* N2(ads) on NH-precovered Ir(111) with a NH areal density of 7.8 × 10^14 cm⁻², lateral cell area: 1.03 nm²: r2SCAN+rVV10//rev-vdW-DF2 (remark: the same calculation in rev-vdW-DF2 missed its lab check on clean surfaces; the layer rearranges into a higher form than its reference, and a lower one may exist) adsorption energy E_ads (negative = bound) -0.60 eV, adsorption energy difference from the bare surface (positive if weaker) 0.17 eV
* intermediate of the gas-phase ligand exchange Ru(dmpd)2 + AlH3 → RuH(dmpd) + AlH2(dmpd), singlet, with both the old and the new bonds; dmpd: 2,4-dimethylpentadienyl: ωB97X-D3(BJ) Al–C separation for the bond created by the reaction 1.99 Å, Mayer bond index of the Al-C bond that the reaction creates 0.97
* amorphous SiO2 with one OH group to six Si (modelled as Si36O75H6), one triplet O2 molecule, at one cell's bottleneck, in a ring of 11 Si and 11 O atoms, centred 1.69 Å from the nearest atom of the undisturbed glass, closest contact O to O 2.45 Å: PBE0-D3(BJ) on r2SCAN+rVV10 geometries (remark: not checked against measurements; the glass is a bond-switching model; the search can miss sites where the gas takes an electron or reacts) bottleneck energy of the easiest permeation path through the glass, relative to the permeant in vacuum 0.97 eV, bottleneck energy of the easiest diffusion path through the glass, relative to the most stable site 1.16 eV
* Si(001)/Si4O5N2 system, Si dangling bond (backed by three Si, a centre of the Pb family) near the interface, 0.9 Å into the Si from interface 1, total charge 0, reaction: Si• + H2 → Si-H + H: LC-ωPBE + transition-state theory with a kT/h prefactor (remark: one path at one site in one model; the released atom ends up bonded, not free; the same calculation in HSE06 missed its lab check) decadic logarithm of the ZPVE-corrected rate constant of the reverse reaction in s⁻¹ at 125 °C 7.2, decadic logarithm of the ZPVE-corrected rate constant of the reverse reaction in s⁻¹ at 400 °C 9.8
* ReI3⁻ + I dissociation channel of electron attachment to an isolated ReI4 molecule: CCSD(T)//ωB97X-D3(BJ) (remark: not checked against measurements; a large triples correction) 0 K thermochemical threshold energy -0.88 eV
* substitutional nitrogen impurity (N_O) in amorphous InGaZnO4 prepared by melt quenching at 3 K/ps, oxygen position formerly bound to zinc (1.99 Å) and indium (2.03, 2.05 Å), electron chemical potential at the CBM, atomic references ½N2 and ½O2: r2SCAN (remark: a learned potential made the glass; not checked against measurements, and a related check on crystals missed; a single hole may be bound too weakly; one site in one model) formation energy of the defect in the 0 charge state 4.60 eV
* bare W(110), HfCl4 adsorbed on a full inhibitor layer of 1,3-diisopropylimidazol-2-ylidene (bound by IiPr → C9H15N2* + ½ H2; 1.3 per nm²), 1.48 nm² cell: transition-state theory on rev-vdW-DF2//r2SCAN+rVV10 (remark: not checked against measurements; with estimated vibrations) molecular desorption activation energy from the local Arrhenius slope at 250 °C 2.00 eV, decadic logarithm of the molecular desorption rate constant in s⁻¹ at 150 °C -5.6, decadic logarithm of the molecular desorption rate constant in s⁻¹ at 250 °C -1.0, decadic logarithm of the molecular desorption rate constant in s⁻¹ at 350 °C 2.1
* adsorbate-free Ru(0001), recoil ejection of Ru from the surface, recoil atom: outermost Ru, Ru–Ru bonds to surface: 9, direction: outward normal, recoil energy: 8.643 eV, cell area: 0.76 nm², temperature: 0 K, trajectories: 1: r2SCAN molecular dynamics ΔE_pot at 137.6 fs 7.47 eV, ΔE_pot at 173.6 fs 7.80 eV, ΔE_pot at 215.6 fs 7.98 eV
* gas-phase dissociative ionization e⁻ + IrCp(CO)(py) → Ir(CO)(py)⁺ + Cp + 2 e⁻, py: pyridine: ωB97M-V//ωB97X-D3(BJ) (remark: not checked against measurements) 0 K thermochemical threshold energy 10.01 eV
* dissociative attachment process e + SeHF → F⁻ + SeH in the gas phase: B2GP-PLYP-D3(BJ)//ωB97X-D3(BJ) (remark: not checked against measurements) 0 K thermochemical threshold energy -0.16 eV
* gas-phase addition MoO2(acac)2 + SiH4 → MoH(O)(SiH3O)(acac)2, acac: acetylacetonate: ωB97M-V//ωB97X-D3(BJ) (remark: not checked against measurements) singlet TS enthalpy relative to isolated reactants (T = 298 K) 124.5 kJ/mol
* cation–anion codoped Pca2₁ ZrO2 (La on 12.5% of cation sites, F on 6.25% of anion sites), no applied stress, one SQS realization with cell contents Zr28La4O60F4: HSE06 (remark: not checked against measurements) ⟨ε∞⟩ 4.47
* gaseous GeCl2(OtBu)⁺, singlet, cation of: (tert-butoxo)dichlorogermanium: ωB97X-D3(BJ) (remark: the ion is at best metastable) zero-point vibrational energy 3.536 eV
* isolated system of one neutral silver atom and one neutral lanthanum atom, CM-frame energies, classical scattering off the repulsive wall of the lowest electronic state found: scalar-relativistic MP2 (remark: not checked against measurements; less sure, as one determinant describes the pair poorly) momentum-transfer cross section at 100 eV 5.31 Å², momentum-transfer cross section at 300 eV 3.50 Å², momentum-transfer cross section at 1000 eV 2.04 Å²
* gas-phase dissociation NiH(acac)⁺ → Ni(acac)⁺ + H, acac: acetylacetonato: ωB97M-V//ωB97X-D3(BJ) (remark: not checked against measurements) energy change on dissociation at 0 K 1.24 eV
* CaF2(111) surface, reaction CaCl* + F* + HCl(g) → CaCl2* + HF(g) at a top Ca atom (originally bonded to 7 F), A = 1.52 nm² per surface cell: rev-vdW-DF2//r2SCAN+rVV10 (remark: not checked against measurements) reaction energy of the ligand uptake step -0.03 eV
* Sc-doped rutile TiO2 with 2 Sc replacing Ti and 1 O vacancy per 8 formula units, lowest-energy configuration found, (110) film epitaxially strained to SnO2, space group Cm, axes of the ideal rutile cell with a ≤ b: r2SCAN+rVV10 (remark: this method missed its lab check; for one orientation of the dopants; the cell is polar, so this may be a frozen ferroelectric's response; r2SCAN+rVV10 missed a lab check of how strain shifts anatase's soft mode; undoped rutile TiO2 comes out much too soft) ω_soft (E ∥ a) 118 cm^-1, soft-mode frequency along the b axis 130 cm^-1, polar soft-mode frequency ωSM along c 141 cm^-1, relative contribution of the soft mode to the lattice dielectric constant along a 0.15, b-axis soft-mode contribution normalized to the b-axis ionic dielectric constant 0.22, relative contribution of the soft mode to the lattice dielectric constant along c 0.27
* clean Si-Co-Si trilayer-terminated CoSi2(111), Si atom (bonded to 2 N and 2 C) of intact adsorbed SiMe2(NMe2)2, coverage = 0.91/nm2: r2SCAN ΔSCF on r2SCAN+rVV10 geometries (remark: not checked against measurements; the hole is probably overscreened in this small cell) core-level Si 2p3/2 binding-energy shift (relative to Si bonded to 2 N and 2 C in gaseous SiMe2(NMe2)2, after adding the adsorbate-free surface's work function) 1.76 eV, final-state (screening) part of the Si 2p3/2 shift (relative to Si bonded to 2 N and 2 C in gaseous SiMe2(NMe2)2, after adding the adsorbate-free surface's work function) -1.90 eV
* amorphous oxide of Ga and Zn in the atomic ratio 1:2, Zn atom (bonded to 6 O; to 4 O without the defect; 2.65 Å from the defect) at interstitial H (charge -1; as a hydroxyl; nearest metals Ga at 2.3 Å, Zn at 2.3 Å, Zn at 2.4 Å, Zn at 2.6 Å and Zn at 2.7 Å): r2SCAN (remark: not checked against measurements; a learned potential made the glass; metals trap two of the electrons, and in HSE06 such forms are almost never as stable as charge +1; includes a lasting rearrangement of the glass; without the cell's charged background, about 0.2 eV higher per unit of positive charge; with the core hole its sign may differ) initial-state Zn 1s core-level shift (CLS) from the mean Zn binding energy in the defect-free film -0.34 eV, Zn 1s binding energy shift in the initial-state approximation, relative to the same atom without the defect -0.29 eV
* TiB2 (titanium diboride) [P6/mmm], Si interstitial migration: r2SCAN (remark: not checked against measurements) activation energy for migration within the (001) plane 3.18 eV, upper limit on the migration energy for diffusion in all three dimensions 3.47 eV, true interstitial energy above the ground-state configuration on a host lattice site 2.55 eV, Em for the direct interstitial mechanism, solute never residing on a host site 0.63 eV
* the gas-phase dissociative ionization e⁻ + ZrCpH2 → ZrH2 + Cp⁺ + 2 e⁻: CCSD(T)//ωB97X-D3(BJ) (remark: not checked against measurements) 0 K thermochemical threshold energy 13.26 eV
* gas-phase reaction MoO2(acac)2 + NH3 → MoO2(NH2)(acac) + Hacac, acac: acetylacetonato: ωB97M(2)//ωB97M-V (remark: not checked against measurements; the saddle lies below the separated products; the barrier from the reactants' complex may be much higher) single-step enthalpy of the transition state relative to separated reactants at 298 K 28.2 kJ/mol
* dipolar dissociation (DD) channel e⁻ + SiOCl(OH) → Cl⁻ + [SiO(OH)]⁺ + e⁻ (gas phase): r2SCAN-D4//ωB97X-D3(BJ) (remark: not checked against measurements) 0 K thermochemical threshold energy 10.12 eV
* one Cl atom replacing one O atom in amorphous In-Ga-Zn oxide (In:Ga:Zn atomic ratio 10:1:1), at an O site originally bonded to In at 2.08 Å, Zn at 2.09 Å, In at 2.11 Å, In at 2.52 Å, Fermi level at the conduction band minimum, against ½Cl2 and ½O2: r2SCAN (remark: a learned potential made the glass; not checked against measurements; one site in one model; may include the glass's own relaxation; in a larger cell the conduction band may take its electrons; includes a lasting rearrangement of the glass) formation energy of the defect in the -1 charge state 3.97 eV